{"formula": "CuCoNiO₄", "sg": "Imma, #74", "xc": "r2SCAN meta-GGA", "a-axis lattice constant [Å]": 5.675, "lattice constant b [Å]": 5.724, "unit-cell parameter c [Å]": 8.020}
{"formula": "Cd₃SSe₂", "sg": "P31m, #157", "case": "As(Se) (site 2 of 2), 1 in 12", "xc": "r2SCAN meta-GGA", "a-axis lattice constant [Å]": 7.407, "unit-cell parameter c [Å]": 6.994, "average of the 4 shortest interatomic distances from the doping site [Å]": 2.597, "change in cell volume per atom [%]": -0.125}
{"formula": "Rb2AgCrCl6", "sg": "R-3", "case": "Br substituting for Cl, 1 in 18", "xc": "r2SCAN meta-GGA", "a-axis lattice constant [Å]": 7.185, "unit-cell parameter c [Å]": 17.50, "average of the 2 shortest interatomic distances from the doping site [Å]": 2.651, "change in cell volume per atom [%]": 0.972}
{"formula": "Ti₂FeIr₂CuAl₂", "sg": "P4̄m2, #115", "case": "Zn(Cu), 1 in 4", "xc": "r2SCAN meta-GGA", "a-axis lattice constant [Å]": 4.243, "unit-cell parameter c [Å]": 6.032, "average of the 8 shortest interatomic distances from the doping site [Å]": 2.635, "change in cell volume per atom [%]": 0.430}
{"formula": "Y₄BiAsTe₂", "sg": "P2/m, #10", "xc": "r2SCAN meta-GGA", "a-axis lattice constant [Å]": 7.524, "lattice constant b [Å]": 4.306, "unit-cell parameter c [Å]": 7.531}
{"formula": "stannite-type Cu₂ZnGeTe₄", "case": "Ag(Cu), 1 in 8", "xc": "r2SCAN meta-GGA", "a-axis lattice constant [Å]": 6.056, "unit-cell parameter c [Å]": 12.05, "average of the 4 shortest interatomic distances from the doping site [Å]": 2.721, "change in cell volume per atom [%]": 1.497}
{"formula": "La₂BiO₂", "sg": "I4/mmm, #139", "case": "N(O), 1 in 10", "xc": "r2SCAN meta-GGA", "a-axis lattice constant [Å]": 4.071, "unit-cell parameter c [Å]": 14.55, "average of the 4 shortest interatomic distances from the doping site [Å]": 2.323, "change in cell volume per atom [%]": 1.943}
{"formula": "SrPb₂Te₃", "sg": "P3̄m1, #164", "xc": "HSE06 hybrid DFT", "a-axis lattice constant [Å]": 4.655, "unit-cell parameter c [Å]": 11.43}
{"formula": "HfRh₆Si₄", "sg": "P6̄m2, #187", "xc": "r2SCAN meta-GGA", "a-axis lattice constant [Å]": 6.943, "unit-cell parameter c [Å]": 3.689}
{"formula": "chalcopyrite copper gallium disulfide", "sg": "I4̄2d, #122", "case": "Na(Cu), 1 in 10", "xc": "r2SCAN meta-GGA", "a-axis lattice constant [Å]": 5.369, "unit-cell parameter c [Å]": 10.53, "average of the 4 shortest interatomic distances from the doping site [Å]": 2.566, "change in cell volume per atom [%]": 2.121}
{"formula": "ScZrN₂", "sg": "R3̄m, #166", "xc": "r2SCAN meta-GGA", "a-axis lattice constant [Å]": 3.210, "unit-cell parameter c [Å]": 15.75}
{"formula": "Mg₂GaSbN₄", "sg": "Pmn2₁, #31", "xc": "r2SCAN meta-GGA", "a-axis lattice constant [Å]": 6.550, "lattice constant b [Å]": 5.872, "unit-cell parameter c [Å]": 5.340}